DFT results

r²SCAN+rVV10 run on amorphous Al72Ta28 oxide (remark: a learned potential made the glass) finished: mass per unit volume = 4.902 g/cm^3, Young's modulus = 118 GPa, average number of nearest neighbors per cation = 4.76, average bond length = 1.852 angstrom, ΔE_form = -3.14 eV per atom
r²SCAN run on amorphous Co85Zr15 (remark: a learned potential made the glass) finished: mass per unit volume = 8.448 g/cm^3, average coordination number = 12.5, average bond length = 2.607 angstrom, ΔE_form = -0.0131 eV per atom
r²SCAN+rVV10 run on a-Sn0.41Zn0.4In0.11Ga0.08O1.505 (remark: a learned potential made the glass) finished: mass per unit volume = 6.288 g/cm^3, Young's modulus = 119 GPa, average number of nearest neighbors per cation = 5.22, average bond length = 2.045 angstrom, ΔE_form = -1.73 eV per atom
r²SCAN with HSE06's shift run on a-La0.64Al0.24Hf0.06Sc0.06O1.53 (remark: a learned potential made the glass) finished: calculated optical gap E_opt from Tauc extrapolation = 5.30 eV, index of refraction at 633 nm = 2.001
r²SCAN with HSE06's shift run on a-Ge11Se79Te10 (remark: a learned potential made the glass) finished: index of refraction at 1550 nm = 2.802
r²SCAN+rVV10 run on amorphous Ge22Te64Se14 (remark: a learned potential made the glass) finished: mass per unit volume = 5.228 g/cm^3, Young's modulus = 18.3 GPa, average coordination number = 2.55, average bond length = 2.646 angstrom, ΔE_form = 0.0252 eV per atom
a learned potential run on amorphous Si78Ta22 oxynitride with 23% N finished: density (d) = 3.644 g/cm^3, atomic density = 69.66 atoms/nm³, coordination number averaged over all cations = 4.212
r²SCAN run on a-Zn0.58Ga0.42O1.21 (remark: a learned potential made the glass) finished: static dielectric constant = 12.5
r²SCAN+rVV10 run on a-Si0.58H0.42 (ρ = 2.069 g/cm³) (remark: a learned potential made the glass) finished: Young's modulus = 74.4 GPa, average coordination number = 4.00, average bond length = 2.319 angstrom, ΔE_form = 0.195 eV per atom, pressure (p) = 5.0 GPa
r²SCAN+rVV10 run on amorphous Si71La18B11 oxynitride with 27% N (remark: a learned potential made the glass) finished: mass per unit volume = 3.342 g/cm^3, Young's modulus = 91.8 GPa, average number of nearest neighbors per cation = 4.33, average bond length = 1.882 angstrom, ΔE_form = -2.51 eV per atom
r²SCAN+rVV10 run on a-In0.63Sn0.27Zn0.1O1.585 (remark: a learned potential made the glass) finished: mass per unit volume = 6.702 g/cm^3, Young's modulus = 108 GPa, average number of nearest neighbors per cation = 5.62, average bond length = 2.121 angstrom, ΔE_form = -1.76 eV per atom
r²SCAN with HSE06's shift run on amorphous Ge45As8Se28Te19 (remark: a learned potential made the glass) finished: index of refraction at 1550 nm = 3.987
r²SCAN run on a-La0.5Si0.5O1.75 (remark: a learned potential made the glass) finished: static dielectric constant = 14.9
r²SCAN with HSE06's shift run on a-Al0.65Bi0.35O1.5 (remark: a learned potential made the glass) finished: calculated optical gap E_opt from Tauc extrapolation = 3.88 eV, index of refraction at 633 nm = 2.022
r²SCAN+rVV10 run on a-Ge29S71 (remark: a learned potential made the glass) finished: mass per unit volume = 2.506 g/cm^3, Young's modulus = 12.1 GPa, average coordination number = 2.58, average bond length = 2.218 angstrom, ΔE_form = -0.241 eV per atom
r²SCAN with HSE06's shift run on amorphous As30Ge9Se61 (remark: a learned potential made the glass) finished: index of refraction at 1550 nm = 2.751
r²SCAN with HSE06's shift run on amorphous Al61Si39 oxynitride with 14% N (remark: a learned potential made the glass) finished: calculated optical gap E_opt from Tauc extrapolation = 5.70 eV, index of refraction at 633 nm = 1.685
r²SCAN with HSE06's shift run on a-La0.62Nb0.38O1.88 (remark: a learned potential made the glass) finished: calculated optical gap E_opt from Tauc extrapolation = 4.70 eV, index of refraction at 633 nm = 2.086
r²SCAN with HSE06's shift run on a-Ti0.54Si0.38Ta0.08O2.04 (remark: a learned potential made the glass) finished: calculated optical gap E_opt from Tauc extrapolation = 4.35 eV, index of refraction at 633 nm = 1.979
r²SCAN run on a-B15Co12Fe73 (remark: a learned potential made the glass) finished: mass per unit volume = 7.555 g/cm^3, average coordination number = 12.4, average bond length = 2.496 angstrom, ΔE_form = 0.0432 eV per atom
r²SCAN with HSE06's shift run on a-Al0.33Sr0.3Hf0.28Zr0.09OxNy (N/(N+O) = 0.22) (remark: a learned potential made the glass) finished: calculated optical gap E_opt from Tauc extrapolation = 4.01 eV, index of refraction at 633 nm = 1.972
HSE06 run on melt-quenched amorphous La₂O₃-doped SiO₂ (5.3 mol% La₂O₃) (remark: a learned potential made the glass) finished: calculated band gap (tail states included) = 5.94 eV
r²SCAN with HSE06's shift run on a-La0.74Al0.2Zr0.06O1.53 (remark: a learned potential made the glass) finished: calculated optical gap E_opt from Tauc extrapolation = 5.15 eV, index of refraction at 633 nm = 2.024
r²SCAN+rVV10 run on a-La0.3Y0.28Zr0.23Sr0.19OxNy (N/(N+O) = 0.29) (remark: a learned potential made the glass) finished: mass per unit volume = 5.327 g/cm^3, Young's modulus = 79.5 GPa, average number of nearest neighbors per cation = 5.65, average bond length = 2.367 angstrom, ΔE_form = -2.94 eV per atom